DFT results

compound & space group & theory & mean distance from the S site to its first shell of neighbours [Å] \\
\hline
monoclinic CaWS$_{4}$ & P2/c & HSE06 & 2.574 \\
monoclinic CoTi$_{2}$S$_{4}$ & C2/m & PBEsol & 2.370 \\
monoclinic C$_{4}$H$_{4}$S$_{2}$ & P2$_{1}$ & HSE06+D3 & 1.497 \\
monoclinic C$_{2}$H$_{5}$N$_{3}$S$_{3}$ & Cc & HSE06+D3 & 1.555 \\